| crystal | symmetry | case | method | ionisation energy [eV] |
|---|---|---|---|---|
| SrTaF7 (010) surface | P2_1/m | F termination above F and SrTaF3, from the bulk band edges | HSE06 | 11.09 |